DFT results

formula  symmetry  functional  remark  total magnetic moment per atom [Bohr magnetons per atom]
Mn3HgS2Te2  P3m1  PBEsol+SOC  not the ground state  1.86
CoPt7Ge2  Cm  PBEsol+SOC  -  0.22